TiI4 + Si2H6 → TiHI3 + SiH3SiH2I (gas-phase ligand exchange)
functional: ωB97X-D3(BJ)
entropy of reaction at 298 K and 1 bar: 40.7 J/(mol K)
ΔZPE_rxn: -2.2 kJ/mol

amorphous multicomponent oxide with In, Ga and Zn cations in a mole ratio of 3:1:2, In atom (bonded to 5 O; 3.75 Å from the defect) at interstitial H (charge -1; as a hydroxyl; nearest metals Zn at 2.4 Å, Zn at 2.4 Å, Zn at 2.6 Å, In at 2.6 Å and In at 2.7 Å)
functional: HSE06 on r²SCAN geometries
remark: such values missed their lab check, which had only other elements; a learned potential made the glass; it may ionize in a larger cell; metals trap two of the electrons, and in HSE06 such forms are almost never as stable as charge +1
¹¹⁵In NQCC (C_Q): -333 MHz

BH* on W(110), 1.14 nm² cell
functional: RPBE//rev-vdW-DF2
adsorbate formation energy averaged over the layer, 0.9 nm⁻², with chemical potentials set by BH3(g) and H2(g): -1.70 eV
adsorbate formation energy averaged over the layer, 5.3 nm⁻², with chemical potentials set by BH3(g) and H2(g): -1.83 eV
adsorbate formation energy averaged over the layer, 7.9 nm⁻², with chemical potentials set by BH3(g) and H2(g): -1.77 eV
adsorbate formation energy averaged over the layer, 14.1 nm⁻², with chemical potentials set by BH3(g) and H2(g): -1.70 eV
adsorbate formation energy averaged over the layer, 16.7 nm⁻², with chemical potentials set by BH3(g) and H2(g): -1.54 eV
adsorbate formation energy averaged over the layer, 19.3 nm⁻², with chemical potentials set by BH3(g) and H2(g): -1.39 eV

the aqueous conversion of [Hf(SO4)(H2O)7]²⁺ (square antiprismatic, singlet, ligand bound by 1 sulfuryl O) to [Hf(HSO4)(OH)(H2O)6]²⁺ (square antiprismatic, singlet, ligand bound by 1 sulfuryl O, protonated at sulfuryl O), balanced by liquid water; ligand, in any protonation state: sulfate
functional: LC-ωPBE-D3(BJ)/SMD//B3LYP-D4 with no outer waters
remark: not checked against measurements
standard ΔG at 25 °C: 13.7 kJ/mol

decomposition of surface-bound CH3CH2OH to surface-bound CH3CHOH and H on Mo(110) with 5.3 coadsorbed Br atoms per nm², 1.12 nm² cell
functional: harmonic transition-state theory on RPBE//rev-vdW-DF2
remark: the barrier may be too high, as the path starts above the reactants' lowest state; the layer rearranges into a higher form than its reference, and a lower one may exist; any barrier to entering the layer is left out
log10 of the reactive sticking probability at 300 °C, assuming no blocking by the layer: -15.5

amorphous HfO2 with 6.7 OH per nm², reaction OH* + Hhfac → hfac* + H2O (Hhfac = hexafluoroacetylacetone (enol)), 1.19 nm² cell
functional: HSE06-D3(BJ)//r²SCAN+rVV10
remark: not checked against measurements; one patch of a glass that a learned potential made; other bonds change too
reaction energy from the separated reactants to the adsorbed products: -2.06 eV
energy of the separated products relative to the separated reactants: -0.21 eV
ΔE_des (gaseous product): 1.85 eV

beta-silicon nitride, Vac_N-Vac_Si pair, charge 0, spin 1/2, on the N site with 3 Si at a mean 1.73 Å, about Cs symmetry, nucleus: Si with 4 N at 1.71 to 1.75 Å, 1.71 Å from the atom with the most spin, mean of 2 alike
functional: DD-PBE0 on HSE06 geometries
remark: the isotropic part lacks core polarization
A_iso(²⁹Si): 29.1 MHz
b(²⁹Si) (A∥ = a + 2b): -1.57 MHz

Sc + Nb system (two neutral atoms in free space), lowest electronic state found, spin-unrestricted
functional: scalar-relativistic CCSD(T)
remark: unlike r2SCAN's
N↑ − N↓ at 1.6 Å separation: 2
N↑ − N↓ at 1.8 Å separation: 2

phosphosilicate glass with one P to eight Si (modelled as Si32P4O74), reaction Si-O + NH3 → Si-NH2 + H-O of one molecule with one Si-O bond, at one 1.6 Å bond picked as typical, with the attacked Si bonded to 4 O, and the leaving O to 2 Si at an angle of 161° to the bond
functional: PBE0-D3(BJ) on r²SCAN+rVV10 geometries
remark: barely checked against measurements; the glass is a bond-switching model; probably about 0.2 eV too low, to judge by coupled cluster on molecules; the attacked bond doesn't fully break
ΔE‡ (relative to the separated gas molecule and glass): 2.00 eV
activation energy relative to the molecule's lowest-energy state next to the bond: 2.39 eV

Zn-Ti co-doped wurtzite Al0.75Sc0.25N with 8.33% Zn and 8.33% Ti on the cation sites, stress-free, one quasi-random Al28Sc12Ti4Zn4N48 cell, single domain
functional: r²SCAN+rVV10
frozen-ion piezoelectric constant e33: -0.62 C m⁻²
relaxed-ion minus clamped-ion piezoelectric constant e33: 3.02 C m⁻²
elastic constant C33 without internal-strain relaxation: 367 GPa

pre-reactive complex for gas-phase ligand exchange between MoOF4 and SiH(CH3)3 to form MoH(O)F3 and SiF(CH3)3, singlet
functional: r²SCAN-D4//ωB97X-D3(BJ)
remark: not checked against measurements
H(298 K) − ΣH(free reactants, 298 K): -32.4 kJ/mol

silicon-I, In_Si-Vac_Si pair, net spin 2 μB at charge -1 and 1 μB at charge -2
functional: DD-r²SCAN + one-dimensional multiphonon theory with HSE06 coupling
remark: it has rearranged away from the named sites; the spin is unsure; such values missed their lab check badly, and real capture can be far faster
direct non-radiative multiphonon capture cross-section for electrons at 300 K, defect initially in charge state -1: 2.1e-17 cm²

perovskite-phase SrTiO3 with Ba occupying 1 of the Sr sites in 4 formula units, (001) film clamped to the lattice of LaNiO3, space group Cmm2, pseudocubic axes a ≤ b
functional: r²SCAN+rVV10
remark: not checked against measurements; for one orientation of the dopants; the cell is polar, so this may be a frozen ferroelectric's response; omits the quantum motion that keeps real SrTiO3 non-polar; includes local shifts around the defects
point-charge polarization with formal ionic charges: 27.4 μC cm⁻²

RuCp2 adsorbed on amorphous Si2N2O with 1.7 NH2, 3.4 OH and 3.4 NH per nm², coverage 0.85 per nm², intact
functional: r²SCAN+rVV10
remark: one small patch, and a learned potential made the glass; the surface is metastable, as it has a lower form
E_def(surface): 0.08 eV
deformation energy of the adsorbate: 0.02 eV
interaction term of the adsorption energy, with adsorbate and surface in their deformed geometries: -0.89 eV
adsorption energy contribution from nonlocal vdW correlation: -0.47 eV

S + Mo system (two neutral atoms in free space), lowest electronic state found
functional: scalar-relativistic r²SCAN
energy difference ΔE between the second-lowest and lowest electronic configurations found at a separation of 0.8 Å: 0.78 eV
energy difference ΔE between the second-lowest and lowest electronic configurations found at a separation of 0.9 Å: 0.45 eV
energy difference ΔE between the second-lowest and lowest electronic configurations found at a separation of 1 Å: 0.72 eV
energy difference ΔE between the second-lowest and lowest electronic configurations found at a separation of 1.1 Å: 0.53 eV
energy difference ΔE between the second-lowest and lowest electronic configurations found at a separation of 1.2 Å: 0.58 eV
energy difference ΔE between the second-lowest and lowest electronic configurations found at a separation of 1.4 Å: 0.30 eV

clean Cu(111) vs. a-Si3N4 bearing 4.3 NH2/nm² and 4.3 NH/nm², initial uptake of tetrakis(tert-butoxo)hafnium after the inhibitor pyridine (100 Pa; a layer with a one-molecule gap in each cell wherever it stays), precursor at 10 Pa
functional: transition-state theory on optB88-vdW//r²SCAN+rVV10 (no better than guessing on published processes)
remark: r2SCAN+rVV10 missed its lab check on sticking probabilities; first steps on ideal surfaces, not a film's selectivity; one patch of a glass that a learned potential made; the limits are for a further step that takes 1 s or no time; the slab has a lower form; this approach missed its lab check on selectivity; uptake on Cu(111) is rough
lower limit of log_10[R_uptake(Cu(111))/R_uptake(Si3N4)] at 250 °C: -3.7
lower limit of log_10[R_uptake(Cu(111))/R_uptake(Si3N4)] at 350 °C: -4.7
upper limit of log10 of the uptake rate on Cu(111) over that on Si3N4 at 250 °C: -0.7
upper limit of log10 of the uptake rate on Cu(111) over that on Si3N4 at 350 °C: -0.3

a-SiO2 (4.1 OH/nm²), MoCl5 adsorbed on a full inhibitor layer of (dimethylamino)trimethylsilane (bound by SiMe3(NMe2) + H* → SiC3H9* + C2H7N; 2.8 per nm²), 1.45 nm² cell
functional: optB88-vdW//r²SCAN+rVV10
remark: not checked against measurements; one patch of a glass that a learned potential made; the slab has a lower form
molecular ΔE_ads (negative for binding): -0.76 eV

wurtzite zinc oxide (space group #186), Ni_Zn, charge +1, 3 unpaired electrons, no free-carrier scattering, averaged over directions
functional: PBEsol (partly with r²SCAN force constants) + T-matrix and Boltzmann transport
remark: the same calculation in r2SCAN missed its lab check on dopants that give free carriers; the defect's scattering is probably a little low; leaves out scattering by the defect's spin or reorientation
defect concentration nd that lowers κL by 10% at 300 K: 1.5e+20 cm^-3

H-terminated Ge(100)-(2×1), one H per surface dimer atom, Ge2H6 adsorbed, 1.28 nm² cell
functional: r²SCAN+rVV10
closest approach of the molecule's Ge to any surface H atom: 2.89 Å

gas-phase dissociative electron attachment e⁻ + PH2(iPr) → PH2 + iPr⁻
functional: ωB97M-V//ωB97X-D3(BJ)
remark: not checked against measurements
thermochemical reaction threshold ΔE(0 K): 3.13 eV

gaseous Mo(NtBu)Me2, name: (tert-butylimido)dimethylmolybdenum
functional: ωB97M-V//ωB97X-D3(BJ)
remark: a ground state's spin is unsure
energy change of the anion on relaxation from the neutral geometry: -0.04 eV

orthorhombic (Pca2_1) Hf0.5Zr0.5O2(001) ferroelectric capacitor with W(110) electrodes at zero bias, 8 cation planes thick, ordered alloy, bcc W strained to fit the film, single domain, polarization counted from cubic fluorite, with Si in place of all the outermost cations at its top interface, polarized away from the top interface
functional: r²SCAN+rVV10
remark: the same calculation in HSE06 missed its lab check; an interface reacted
electron injection barrier at the electrode from which the polarization points away: 1.73 eV
electron Schottky barrier height with polarization pointing toward the interface: 2.02 eV
p-type SBH (polarization away from the interface): 2.95 eV
φBp at the interface where P points from the film into the electrode: 2.66 eV

Sn substituting for one Ni atom at a depth of 4.0 Å in Ni/Si-terminated NiSi(111), axes b < a < c
functional: rev-vdW-DF2
remark: metastable, as a structure with a displaced host atom lies over 1 eV lower
Sn z-coordinate relative to the top atoms of the clean slab (positive towards vacuum): -3.84 Å
distance of Sn from the ideal lattice position: 0.14 Å
nearest-neighbor Sn–Si distance: 2.58 Å
nearest-neighbor Sn–Ni distance: 2.65 Å
atoms-in-molecules (AIM) charge of tin: 0.28 e
maximum host-atom displacement Δr_max: 0.41 Å

an isolated pair of neutral Al and La atoms, lowest electronic state found
functional: scalar-relativistic r²SCAN
energy difference ΔE between the second-lowest and lowest electronic configurations found at a separation of 0.8 Å: 0.10 eV
energy difference ΔE between the second-lowest and lowest electronic configurations found at a separation of 0.9 Å: 0.12 eV
energy difference ΔE between the second-lowest and lowest electronic configurations found at a separation of 1 Å: 0.53 eV
energy difference ΔE between the second-lowest and lowest electronic configurations found at a separation of 1.2 Å: 0.57 eV
energy difference ΔE between the second-lowest and lowest electronic configurations found at a separation of 1.3 Å: 0.54 eV
energy difference ΔE between the second-lowest and lowest electronic configurations found at a separation of 1.4 Å: 0.97 eV